Compound  Space group  System  Method  Remark  Barrier for electrons from GaAs by HSE06 [eV]
Ra3Mo2O9  R-3m  (0001) surface  band alignment (HSE06, as a correction to r2SCAN+U)  about 1.6 eV less on a face of like energy; the crystal distorts in a learned potential  1.93